Crystal	Case	Theory	Remark	Log10 of the equilibrium fractional coverage by the intact molecule, ignoring reactions (250 °C)
bare W(110)	dichlorobis(cyclopentadienyl)hafnium adsorbed on a full inhibitor layer of acetic acid (bound by AcOH → C2H3O2* + ½ H2; 7.4 per nm²), less one molecule per cell,, 1.48 nm² cell, gas at 10 Pa	transition-state theory on r²SCAN+rVV10	not checked against measurements; with estimated vibrations	-10.5
bare Ru(0001)	p-toluidine adsorbed, 1.01 nm² cell, gas at 10 Pa	transition-state theory on r²SCAN+rVV10	-	0.0